Simulation summary

- C49 HfSi2 [Cmcm], Ga substituting for Si (next to 6 Hf and 2 Si), 12.5% Ga: PBEsol+SOC density of states N(E) averaged over approximately EF ± 0.4 eV 0.182 states/eV per atom
- β-tungsten diphosphide, Bi_{W}, 1 of 12 replaced: HSEsol density of states N(E) averaged over approximately EF ± 0.4 eV 0.156 states/eV per atom
- HfTiAl2 [P4/mmm], Na substituting for Hf, 1 in 8: DFT-r2SCAN density of states N(E) averaged over approximately EF ± 0.4 eV 0.732 states/eV per atom
- AlInBi4Se8 [P2/m]: DFT-HSE06 density of states N(E) averaged over approximately EF ± 0.4 eV 0.344 states/eV per atom
- NbRuCoAg [#47], Au_{Co}, 1 of 8 replaced: r2SCAN+rVV10 density of states N(E) averaged over approximately EF ± 0.4 eV 0.554 states/eV per atom, spin polarisation near the Fermi level -16.48 %, total spin magnetic moment of the cell 6.513 μB, maximum local spin moment 1.618 μB
- CsCl-type TiRu, Mo_{Ti}, 1 of 16 replaced: DFT-r2SCAN density of states N(E) averaged over approximately EF ± 0.4 eV 0.357 states/eV per atom
- ScRhCoIn [#216], Ga_{In}, 1 of 8 replaced: DFT-HSE06 density of states N(E) averaged over approximately EF ± 0.4 eV 0.199 states/eV per atom
- Zr5In3 [#65], Mg_{In} (next to 4 In and 8 Zr), 16.7% Mg doping: DFT (LDA) density of states N(E) averaged over approximately EF ± 0.4 eV 0.962 states/eV per atom
- Y2AlIr3 [R-3m]: revTPSS density of states N(E) averaged over approximately EF ± 0.4 eV 0.578 states/eV per atom
- Sc3ZrSn2N2 [P3m1], neutral N vacancy (next to 3 Sc and 3 Zr), 32-atom cell: DFT (LDA) density of states N(E) averaged over approximately EF ± 0.4 eV 0.444 states/eV per atom
- TaRh7 [#225], Fe_{Rh} (next to 12 Rh), 1 of 28 replaced: DFT-r2SCAN density of states N(E) averaged over approximately EF ± 0.4 eV 0.956 states/eV per atom, spin polarisation near the Fermi level -3.31 %, maximum local spin moment 3.347 μB
- B2 CoFe, Re_{Co}, 1 of 16 replaced: DFT-PBEsol density of states N(E) averaged over approximately EF ± 0.4 eV 0.954 states/eV per atom, spin polarisation near the Fermi level -52.79 %, total spin magnetic moment of the cell 68.85 μB, maximum local spin moment 2.778 μB
- BaCaAg2Zn2 [C2/m]: vdW-DF-C09 density of states N(E) averaged over approximately EF ± 0.4 eV 0.614 states/eV per atom
- WMo2Al [#225]: DFT-PBEsol density of states N(E) averaged over approximately EF ± 0.4 eV 0.844 states/eV per atom
- SrPt3P [#12]: BEEF-vdW density of states N(E) averaged over approximately EF ± 0.4 eV 0.401 states/eV per atom
- Pd2Au5Zn [#55], Li_{Au} (site 2 of 3), 10% Li doping: DFT (LDA) density of states N(E) averaged over approximately EF ± 0.4 eV 0.270 states/eV per atom
- CoNi4Si10 [C2/m], neutral Ni vacancy (site 2 of 2), 45-atom cell: DFT-HSE06 density of states N(E) averaged over approximately EF ± 0.4 eV 0.192 states/eV per atom
- Y8Ge5Sn [I-4], neutral Ge vacancy (site 1 of 2), 28-atom cell: DFT-r2SCAN density of states N(E) averaged over approximately EF ± 0.4 eV 0.575 states/eV per atom
- Hf2Ti2SSe7 [#156], Ti_{Hf}⁰ (next to 3 S and 3 Se), 36-atom supercell: HSE06+D3(BJ) density of states N(E) averaged over approximately EF ± 0.4 eV 0.068 states/eV per atom
- Pt9Zn2Sn [#123], Pd_{Pt} (site 2 of 4), 1 of 18 replaced: DFT-HSE06 density of states N(E) averaged over approximately EF ± 0.4 eV 0.558 states/eV per atom
- HfZr6N7 [#12], Vac_{N}⁰ (site 2 of 4), 28-atom supercell: DFT-HSE06 density of states N(E) averaged over approximately EF ± 0.4 eV 0.282 states/eV per atom
- TiNbCo8Al2 [P3m1], neutral Ti-on-Al antisite (next to 3 Al, 12 Co and 1 Ti), 36-atom cell: BEEF-vdW density of states N(E) averaged over approximately EF ± 0.4 eV 1.285 states/eV per atom, spin polarisation near the Fermi level -29.13 %, total spin magnetic moment of the cell 19.4 μB, maximum local spin moment 1.273 μB
- W5Mo7 [#10]: mBEEF density of states N(E) averaged over approximately EF ± 0.4 eV 0.552 states/eV per atom
- Ta2WV3C6 [#2]: DFT (LDA) density of states N(E) averaged over approximately EF ± 0.4 eV 0.469 states/eV per atom
- MoFe4 [I4/m], neutral Fe-on-Mo antisite, 25-atom cell: OFR2 (remark: doubtful) density of states N(E) averaged over approximately EF ± 0.4 eV 0.678 states/eV per atom, spin polarisation near the Fermi level 10.31 %, total spin magnetic moment of the cell 44.66 μB, maximum local spin moment 2.310 μB
- A15 Nb3Au: DFT (LDA) density of states N(E) averaged over approximately EF ± 0.4 eV 1.179 states/eV per atom
- Ti2ZrMoSe6S2 [#5]: r2SCAN+rVV10 density of states N(E) averaged over approximately EF ± 0.4 eV 0.307 states/eV per atom, spin polarisation near the Fermi level 57.49 %, maximum local spin moment 1.491 μB, enthalpy of mixing ΔH_mix from the C2/m end members Ti2ZrMoSe8 and Ti2ZrMoS8 1.418 meV per atom
- Mg3Y4Ir [#123], Vac_{Y}⁰ (14-fold site), 32-atom supercell: EV93 density of states N(E) averaged over approximately EF ± 0.4 eV 0.839 states/eV per atom
- ZrWS3Se [#6]: rev-vdW-DF2 density of states N(E) averaged over approximately EF ± 0.4 eV 0.512 states/eV per atom
- MnCoPt6Pd2Ni2 [#6]: OFR2 density of states N(E) averaged over approximately EF ± 0.4 eV 1.070 states/eV per atom, spin polarisation near the Fermi level -23.68 %, maximum local spin moment 3.761 μB
- In3Sn5 [Pmmm]: BEEF-vdW density of states N(E) averaged over approximately EF ± 0.4 eV 0.508 states/eV per atom
- In4NAs3 [#38], S_{As} (site 1 of 2), 1 of 12 replaced: DFT-r2SCAN density of states N(E) averaged over approximately EF ± 0.4 eV 0.092 states/eV per atom